{"formula": "intermetallic Zr₅CuPb₃", "sg": "P6₃/mcm", "xc": "a learned potential, quasi-harmonic to first order, on a structure that the potential relaxed and DFT didn't", "MLIP-predicted CLTE at T = 300 K, averaged over the three axes [ppm/K]": 9.9, "mean α_L (ML potential, 300–1000 K) [ppm/K]": 10.2, "Grüneisen γ (300 K, ML potential)": 1.82, "constant-volume temperature derivative of pressure at 300 K from a machine-learned force field [MPa/K]": 3.41, "linear thermal expansion coefficient along the a axis at 300 K from a machine-learning potential [ppm/K]": 7.7, "α_b (300 K, MLIP) [ppm/K]": 7.7}